Simulation summary

rhombohedral BrH₂La [R3̄m, rhombohedral] by rev-vdW-DF2 → second-order elastic constant C33 37.59 GPa, second-order elastic constant C44 9.38 GPa, Poisson's ratio (Hill) 0.247
rhombohedral CdCl₆Si [R3̄, rhombohedral] by HSE06 → second-order elastic constant C33 69.89 GPa, second-order elastic constant C44 16.63 GPa, Poisson's ratio (Hill) 0.274, polycrystalline longitudinal elastic wave velocity vl 3.945 km/s, isotropic aggregate VS 2.202 km/s, θD from elastic constants 257.9 K
hexagonal MoPd₃ [P6₃/mmc, hexagonal] by PBEsol → second-order elastic constant C33 418.4 GPa, second-order elastic constant C44 73.17 GPa, Poisson's ratio (Hill) 0.325, polycrystalline longitudinal elastic wave velocity vl 5.550 km/s, isotropic aggregate VS 2.825 km/s, θD from elastic constants 385.9 K
hexagonal KSe₂V [P6₃/mmc, hexagonal] by PBEsol → second-order elastic constant C33 139.5 GPa, second-order elastic constant C44 39.16 GPa, Poisson's ratio (Hill) 0.229, polycrystalline longitudinal elastic wave velocity vl 4.825 km/s, isotropic aggregate VS 2.860 km/s, θD from elastic constants 343.3 K
tetragonal HfIn₂Rh₄Si [P4/mmm, tetragonal] by PBEsol → second-order elastic constant C33 264.9 GPa, second-order elastic constant C44 62.02 GPa, Poisson's ratio (Hill) 0.371, polycrystalline longitudinal elastic wave velocity vl 4.901 km/s, isotropic aggregate VS 2.221 km/s, θD from elastic constants 299.5 K
Hf4MoN4 [I4/m] by r2SCAN → second-order elastic constant C33 561.4 GPa, second-order elastic constant C44 140.3 GPa, Poisson's ratio (Hill) 0.247, polycrystalline longitudinal elastic wave velocity vl 5.988 km/s, isotropic aggregate VS 3.470 km/s, θD from elastic constants 496.3 K
tetragonal Ca₃GeSe₄ [P4/mmm, tetragonal], same cell size and shape as Ca₃SnSe₄ by PBEsol → second-order elastic constant C33 100.4 GPa, second-order elastic constant C44 23.65 GPa, Poisson's ratio (Hill) 0.215, polycrystalline longitudinal elastic wave velocity vl 4.584 km/s, isotropic aggregate VS 2.763 km/s, θD from elastic constants 308.0 K
rhombohedral Ag₂AlHgSc₄ [R3̄m, rhombohedral], same cell size and shape as Sc₄Ag₂ZnAl by PBEsol → second-order elastic constant C33 191.8 GPa, second-order elastic constant C44 31.57 GPa, Poisson's ratio (Hill) 0.351, polycrystalline longitudinal elastic wave velocity vl 4.688 km/s, isotropic aggregate VS 2.248 km/s, θD from elastic constants 281.7 K
trigonal Cd₂Cl₂Te [P3̄m1, trigonal] by rev-vdW-DF2 → second-order elastic constant C33 30.85 GPa, second-order elastic constant C44 11.90 GPa, Poisson's ratio (Hill) 0.294, polycrystalline longitudinal elastic wave velocity vl 2.976 km/s, isotropic aggregate VS 1.607 km/s, θD from elastic constants 179.1 K
ZrIr6Al [P4/mmm] by PBEsol → second-order elastic constant C33 407.3 GPa, second-order elastic constant C44 195.7 GPa, Poisson's ratio (Hill) 0.304, polycrystalline longitudinal elastic wave velocity vl 5.164 km/s, isotropic aggregate VS 2.739 km/s, θD from elastic constants 372.9 K
rhombohedral hafnium diselenide (HfSe₂) [R3̄m, rhombohedral] by LDA → second-order elastic constant C33 44.29 GPa, second-order elastic constant C44 3.44 GPa, Poisson's ratio (Hill) 0.304
trigonal BrRhSe [P3m1, trigonal], same cell size and shape as RhTeBr by LDA → second-order elastic constant C33 0.49 GPa, second-order elastic constant C44 5.32 GPa, Poisson's ratio (Hill) 0.163
tetragonal C₂CsCu [P4₂/mmc, tetragonal] by PBEsol → second-order elastic constant C33 19.37 GPa, second-order elastic constant C44 2.04 GPa, Poisson's ratio (Hill) 0.320
tetragonal Cu₄W [I4/m, tetragonal] by PBEsol → second-order elastic constant C33 274.1 GPa, second-order elastic constant C44 70.73 GPa, Poisson's ratio (Hill) 0.410, polycrystalline longitudinal elastic wave velocity vl 4.610 km/s, isotropic aggregate VS 1.796 km/s, θD from elastic constants 262.9 K
trigonal Cu₂LaO₄Y [P3̄m1, trigonal] by HSE06 → second-order elastic constant C33 243.2 GPa, second-order elastic constant C44 13.48 GPa, Poisson's ratio (Hill) 0.374, polycrystalline longitudinal elastic wave velocity vl 5.528 km/s, isotropic aggregate VS 2.481 km/s, θD from elastic constants 325.8 K
hexagonal HfSe [P6₃/mmc, hexagonal] by PBEsol → second-order elastic constant C33 269.6 GPa, second-order elastic constant C44 150.7 GPa, Poisson's ratio (Hill) 0.229, polycrystalline longitudinal elastic wave velocity vl 4.798 km/s, isotropic aggregate VS 2.843 km/s, θD from elastic constants 353.7 K
tetragonal Ge₂Ti₂W [P4/mbm, tetragonal] by PBEsol → second-order elastic constant C33 239.4 GPa, second-order elastic constant C44 123.1 GPa, Poisson's ratio (Hill) 0.273, polycrystalline longitudinal elastic wave velocity vl 5.755 km/s, isotropic aggregate VS 3.214 km/s, θD from elastic constants 430.2 K
rhombohedral C₄Hf₅O [R3̄m, rhombohedral] by r2SCAN → second-order elastic constant C33 430.6 GPa, second-order elastic constant C44 153.3 GPa, Poisson's ratio (Hill) 0.211, polycrystalline longitudinal elastic wave velocity vl 5.960 km/s, isotropic aggregate VS 3.605 km/s, θD from elastic constants 512.4 K
Ti5Se4 [I4/m] by r2SCAN → second-order elastic constant C33 167.2 GPa, second-order elastic constant C44 62.18 GPa, Poisson's ratio (Hill) 0.286, polycrystalline longitudinal elastic wave velocity vl 5.162 km/s, isotropic aggregate VS 2.824 km/s, θD from elastic constants 356.4 K
tetragonal AlNb₂Rh₂Sb [I4̄2d, tetragonal] by HSE06 → second-order elastic constant C33 269.1 GPa, second-order elastic constant C44 86.37 GPa, Poisson's ratio (Hill) 0.307, polycrystalline longitudinal elastic wave velocity vl 5.928 km/s, isotropic aggregate VS 3.125 km/s, θD from elastic constants 394.1 K
tetragonal OsPdSc₂ [P4/mmm, tetragonal] by HSEsol → second-order elastic constant C33 239.8 GPa, second-order elastic constant C44 64.40 GPa, Poisson's ratio (Hill) 0.289, polycrystalline longitudinal elastic wave velocity vl 5.111 km/s, isotropic aggregate VS 2.784 km/s, θD from elastic constants 362.1 K
tetragonal Al₈Cu₂Ni₃Rh₃ [P4/mmm, tetragonal] by r2SCAN → second-order elastic constant C33 236.4 GPa, second-order elastic constant C44 120.8 GPa, Poisson's ratio (Hill) 0.295, polycrystalline longitudinal elastic wave velocity vl 6.542 km/s, isotropic aggregate VS 3.529 km/s, θD from elastic constants 503.7 K
tetragonal BiCa₂I [P4/mmm, tetragonal] by r2SCAN → second-order elastic constant C33 99.78 GPa, second-order elastic constant C44 15.11 GPa, Poisson's ratio (Hill) 0.237, polycrystalline longitudinal elastic wave velocity vl 3.438 km/s, isotropic aggregate VS 2.017 km/s, θD from elastic constants 204.7 K
trigonal Br₆HfRu [P3̄1m, trigonal] by rev-vdW-DF2 → second-order elastic constant C33 60.13 GPa, second-order elastic constant C44 6.59 GPa, Poisson's ratio (Hill) 0.239